Computed values

reaction CH* → C* + H* on Al-terminated D023-ZrAl3(110) by RPBE//rev-vdW-DF2 (remark: not checked against measurements) => ΔE_rxn (species adsorbed separately) 0.76 eV